DFT results

Within DFT (PBE), Ba2TiSnO6 in P4/mmm (biaxial ε_∥ = -1%, (110) plane) is found to have an energy relative to the unstrained cell of 2.836 meV/atom and a mean in-plane stress, positive in tension of -3.310 GPa. Ni6BSi2 in P-62m ([0001] axis strained uniaxially by +1.6%) was studied in PET-MAD-S 1.6 (machine-learned potential), where its energy relative to the unstrained cell equals 0.492 meV/atom and its uniaxial stress, positive in tension equals 0.966 GPa. Within DFT (PBE), KBa4Sb3O in I4/mcm (uniaxially strained by +2% along [001], zero transverse strain) is found to have an energy relative to the unstrained cell of 2.106 meV/atom and a uniaxial stress, positive in tension of 0.929 GPa. In4YSc3N8 in P3m1 (biaxial ε_∥ = -2%, (11-20) plane) was studied in SevenNet-0 (machine-learned potential), where its energy relative to the unstrained cell equals 5.471 meV/atom and its mean in-plane stress, positive in tension equals -2.660 GPa. A 2D form of MoTe2 (uniaxial ε = +4.8% along the shortest lattice translation) was studied in Stillinger-Weber (force field), where its energy relative to the unstrained cell equals 20.05 meV/atom and its uniaxial stress, positive in tension equals 3.548 N/m. ReO3 in P6322 (biaxial ε_∥ = -3%, (0001) plane) was studied in MACE-MPA-0 (machine-learned potential), where its energy relative to the unstrained cell equals 17.03 meV/atom and its mean in-plane stress, positive in tension equals -7.753 GPa. Hf4CN3 in C2/m (-3% biaxial strain in the (001) plane) was studied in CHGNet 0.3.0 (machine-learned potential), where its energy relative to the unstrained cell equals 22.43 meV/atom and its mean in-plane stress, positive in tension equals -10.66 GPa. Within EAM (force field), Pt4Pd in R-3m (+1.6% (0001) biaxial strain, out-of-plane dimension fixed) is found to have an energy relative to the unstrained cell of 13.55 meV/atom and a mean in-plane stress, positive in tension of 8.527 GPa. CoAuNi2Si4 in Pm (biaxial ε_∥ = -2%, (001) plane) was studied in DFT (PBEsol) (remark: doubtful), where its energy relative to the unstrained cell equals 9.226 meV/atom. Cd2SeTe in P3m1 (+3% biaxial strain in the (0001) plane, other dimensions held) was studied in DFT (r2SCAN), where its energy relative to the unstrained cell equals 15.88 meV/atom and its mean in-plane stress, positive in tension equals 2.696 GPa. wurtzite ZnO in P63mc (-1.5% biaxial strain in the (11-20) plane) was studied in rigid-ion Morse (force field), where its energy relative to the unstrained cell equals 2.343 meV/atom and its mean in-plane stress, positive in tension equals -2.046 GPa. AlAg in C2/m (biaxial ε_∥ = -1%, (100) plane) was studied in PET-MAD-S 1.6 (machine-learned potential), where its energy relative to the unstrained cell equals 1.299 meV/atom and its mean in-plane stress, positive in tension equals -1.283 GPa. Within DFT (PBEsol), NbAs in I41md (biaxial ε_∥ = +3%, (100) plane) is found to have an energy relative to the unstrained cell of 22.87 meV/atom and a mean in-plane stress, positive in tension of 7.013 GPa. HfSiC2 in P63mc (biaxial ε_∥ = -1.5%, (0001) plane) was studied in DFT (PBEsol), where its energy relative to the unstrained cell equals 5.331 meV/atom and its mean in-plane stress, positive in tension equals -4.402 GPa. Bi2Se in P-3m1 (+2.4% biaxial strain in the (10-10) plane) was studied in GFN1-xTB (tight binding), where its energy relative to the unstrained cell equals -16.00 meV/atom and its mean in-plane stress, positive in tension equals 1.682 GPa. InGa3Sb4 in P-43m (-2.25% (111) biaxial strain, out-of-plane dimension fixed) was studied in MACE-MPA-0 (machine-learned potential), where its energy relative to the unstrained cell equals 12.04 meV/atom and its mean in-plane stress, positive in tension equals -2.863 GPa. InGaAsSb in Pmm2 ([010] axis strained uniaxially by -2.25%) was studied in BLYP, where its energy relative to the unstrained cell equals 3.519 meV/atom and its uniaxial stress, positive in tension equals -1.573 GPa. Within GFN1-xTB (tight binding), 4H-Ge (biaxial ε_∥ = -1.5%, (10-10) plane) is found to have an energy relative to the unstrained cell of 4.283 meV/atom and a mean in-plane stress, positive in tension of -1.829 GPa. Within PET-MAD-S 1.6 (machine-learned potential), CoNi3Si8 in Pmmm (biaxial ε_∥ = -2%, (001) plane) is found to have an energy relative to the unstrained cell of 10.85 meV/atom and a mean in-plane stress, positive in tension of -7.053 GPa. Within DFT (PBEsol), a 2D form of As2Te3 (uniaxial ε = +0.75% along the shortest lattice translation) is found to have an energy relative to the unstrained cell of 0.225 meV/atom and a uniaxial stress, positive in tension of 0.306 N/m. CrFeO3 in R-3 (uniaxially strained by +2.4% along [0001], zero transverse strain) was studied in MACE-MPA-0 (machine-learned potential), where its energy relative to the unstrained cell equals 3.903 meV/atom and its uniaxial stress, positive in tension equals 5.087 GPa. Within rigid-ion Morse (force field), BaSrTi2O6 in Fm-3m (biaxial ε_∥ = +2.4%, (110) plane) is found to have an energy relative to the unstrained cell of 14.85 meV/atom and a mean in-plane stress, positive in tension of 7.662 GPa. Pd4Au3Ag in C2/m (+3% biaxial strain in the (100) plane, other dimensions held) was studied in EAM (force field), where its energy relative to the unstrained cell equals 28.68 meV/atom and its mean in-plane stress, positive in tension equals 8.869 GPa. Within SevenNet-l3i5 (machine-learned potential), FeCoNi2 in R-3m (biaxial ε_∥ = -1.5%, (0001) plane) is found to have an energy relative to the unstrained cell of 5.176 meV/atom and a mean in-plane stress, positive in tension of -5.418 GPa.